DFT results

Compound & Space group & Functional & K0 [GPa] \\
\hline
NaInSe2 & Fd-3m & r2SCAN+rVV10 & 49 \\
Sr2OTe & P4/nmm & r2SCAN+rVV10 & 49 \\
Ho4Ir3 & R-3m & r2SCAN+D4 & 118 \\
TlLaTe2 & R-3m & r2SCAN+rVV10 & 33 \\
V4AlSn & Cmmm & DFT (r2SCAN) & 111 \\
SrAs2O6 & P6_3/mcm & r2SCAN+rVV10 & 129 \\
MgTaRh2 & I4/mmm & DFT (r2SCAN) & 204 \\
TlCu5V3O13 & P-1 & r2SCAN+U & 93 \\
ScIn2Te4 & R-3m & r2SCAN+rVV10 & 31 \\
Ho2AlS & Cmcm & r2SCAN+rVV10 & 84 \\
Mg2Pt & I4/mcm & DFT (r2SCAN) & 76 \\
Cs4MgF6 & R-3c & r2SCAN+rVV10 & 30 \\
ditungsten trinitride & Cm & DFT (r2SCAN) & 287 \\
CaTiV(PO4)3 & R3c & r2SCAN+U & 136 \\
cesium auride oxide & P6_3/mmc & r2SCAN+rVV10 & 14 \\
Ni2Mn3O8 & R-3m & r2SCAN+U & 165 \\
Li4Ba3Sn8 & C2/m & DFT (r2SCAN) & 33 \\
InNb2O6 & C2/m & DFT (r2SCAN) & 84 \\
Pd2CuCd & I4/mmm & DFT (r2SCAN) & 146 \\
Sc3Cu4Ge4 & Immm & DFT (PBEsol) & 121 \\
Heusler Co2HfSn & Fm-3m & DFT (r2SCAN) & 171 \\
Th3HgC & Pm-3m & DFT (r2SCAN) & 91 \\
LuCuS2 & P3m1 & DFT (r2SCAN) & 84 \\
alpha-sodium molybdate & - & DFT (r2SCAN) & 60 \\